Computed values

At the r2SCAN+rVV10 level, AlMe2Cl adsorbed on Si(111), with one CH3 on each top Si atom (0.87 intact molecules per nm²) shows an E_def(surface) of 0.01 eV, a deformation energy of the adsorbate of 0.05 eV, an interaction energy between the distorted adsorbate and distorted surface of -0.54 eV and an Ec^nl contribution to E_ads of -0.26 eV.
At the r2SCAN+rVV10 level, atomic Cl adsorbed on Ru(0001), with a quarter layer of O in hcp hollows (2×2) (coverage 0.99 per nm²) shows an E_def(surface) of 0.10 eV, an interaction energy between the distorted adsorbate and distorted surface of -3.69 eV, an Ec^nl contribution to E_ads of -0.21 eV, a zero-point vibrational energy difference upon adsorption of 0.03 eV and a highest harmonic wavenumber of the adsorbate of 288 cm⁻¹.